Simulation summary

hafnon (HfSiO4), P_Si-Si_Hf associate, charge -1, C1 symmetry
functional: PBEsol at r2SCAN's lattice
average distance between the defect P atom and 4 neighboring O atoms: 1.549 Å